DFT results

With r2SCAN meta-GGA, we obtain for the (110) Ca6AlSbO2 surface (space group Fm-3m) a workfunction of 2.00 eV. Calculations on the (103) CaNi2Si2 surface (space group I4/mmm) (NM calculation) with r2SCAN meta-GGA yield a workfunction of 3.99 eV. With r2SCAN+rVV10, we obtain for the (001) surface of TiGeSe (space group P4/nmm) a workfunction of 5.16 eV. Calculations on the (0001) Yb2Th3 surface (space group P-3m1) with r2SCAN+rVV10 yield a workfunction of 3.12 eV. Calculations on the (001) surface of BaScPt2 (space group P21/m) with r2SCAN meta-GGA yield a workfunction of 2.31 eV. Calculations on the (0001) CsNb3Bi2Sb3 surface (space group P63/mmc) with r2SCAN+rVV10 yield a workfunction of 2.35 eV. With r2SCAN meta-GGA, we obtain for the (103) Th2O2Te surface (space group I4/mmm) a workfunction of 2.79 eV. Calculations on the (001) surface of CsCoSn4 (space group I4/mcm) (no spin) with DFT (PBE) yield a workfunction of 1.30 eV. With r2SCAN meta-GGA, we obtain for the (01-12) RaNi12B6 surface (space group R-3m) (NM calculation) a workfunction of 4.16 eV. With r2SCAN+rVV10, we obtain for the (110) Sc3BBi surface (space group Pm-3m) a workfunction of 2.78 eV. Experiment gives Cr2B (phase not stated) a work function of 2.46 eV (thermionic emission). Calculations on the (211) CuAl2-type dichromium boride surface (NM calculation) with DFT (PBE) yield a workfunction of 4.85 eV. Calculations on the (110) LaIrSi surface (space group P213) with r2SCAN meta-GGA yield a workfunction of 2.67 eV. Experiment gives Lu (P63/mmc) a work function of 3.14 eV (thermionic). With DFT (PBE), we obtain for the (10-12) surface of Lu (space group P63/mmc) a workfunction of 2.90 eV. Calculations on the (011) BaAuSi surface (space group Immm) with r2SCAN meta-GGA yield a workfunction of 2.39 eV. With r2SCAN meta-GGA, we obtain for the (0001) Cs2Pd3Hg5 surface (space group R-3m) a workfunction of 1.36 eV. Calculations on the (001) surface of Sr2Ti2As2H3 (space group I4/mmm) with r2SCAN+rVV10 yield a workfunction of 4.65 eV. Calculations on the (112) Ba2Bi3 surface (space group Immm) with DFT (PBE) yield a workfunction of 3.20 eV. Calculations on the (115) ZrIr4Pt2Al3 surface (space group P4/mmm) with r2SCAN meta-GGA yield a workfunction of 5.05 eV. Calculations on the (211) PaRu surface (space group Pm-3m) with DFT (PBE) yield a workfunction of 3.44 eV. With DFT (PBE), we obtain for the (111) YPt surface (space group Pm-3m) a workfunction of 3.24 eV. With r2SCAN meta-GGA, we obtain for the (001) Ni3Te2 surface (space group P21/m) (NM calculation) a workfunction of 4.46 eV. Calculations on the (010) YHfRh2 surface (space group Cmcm) with r2SCAN+rVV10 yield a workfunction of 3.52 eV. Calculations on the (001) surface of CaSmSi2 (space group Pmmn) with r2SCAN meta-GGA yield a workfunction of 2.05 eV. With r2SCAN meta-GGA, we obtain for the (001) surface of LaNiGe (space group P4/nmm) (no spin) a workfunction of 2.03 eV. With DFT (PBE), we obtain for the (10-10) face of nickeline (nickel monoarsenide) (space group P63/mmc) (NM calculation) a workfunction of 4.78 eV. With r2SCAN meta-GGA, we obtain for the (101) Pt2Mo-type MoNi2 surface (NM calculation) a workfunction of 4.95 eV. With r2SCAN+rVV10, we obtain for the (110) surface of LiAl (space group Pm-3m) a workfunction of 3.50 eV. Calculations on the (211) CsCl-type ruthenium monosilicide surface with r2SCAN+rVV10 yield a workfunction of 4.67 eV. Calculations on the (110) cubic antiperovskite Ba3SnO surface with r2SCAN+rVV10 yield a workfunction of 1.70 eV. With r2SCAN+rVV10, we obtain for the (010) Ca3Y8N9H2 surface (space group C2/m) a workfunction of 2.39 eV. Calculations on the (100) ThAu2In surface (space group Fm-3m) with DFT (PBE) yield a workfunction of 4.30 eV. With DFT (PBE), we obtain for the (105) surface of Pt2Cu (space group I4/mmm) a workfunction of 5.41 eV.